Calculated properties

Calculations on BiPdSe (P3m1, no. 156) with r2SCAN yield a field gradient Vzz (Bi) of 33.4 ×10²¹ V/m², a field gradient's asymmetry (Bi) of 0.00, a quadrupole coupling size (Bi) of 341 MHz, a highest NQR line (Bi) of 56.8 MHz, a field gradient Vzz (Se) of 7.27 ×10²¹ V/m² and a field gradient's asymmetry (Se) of 0.00. Calculations on GaCrSe3 (Cmc21) with r2SCAN+rVV10 yield a hole mass (along b) of 0.42 m_e, a hole mass (along c) of 1.3 m_e and a hole mass (along a) of 1.6 m_e. Calculations on La3EuO4Cl4 (Pmm2, no. 25) with r2SCAN yield an energy above hull of 7 meV/atom, a cohesive energy of 5.89 eV/atom and a density of 5.58 g/cm³. With r2SCAN, we obtain for YNiC2 (Amm2) a reflectance (450 nm) of 32 %, a reflectance (550 nm) of 37 %, a reflectance (633 nm) of 44 % and a reflectance (650 nm) of 44 %.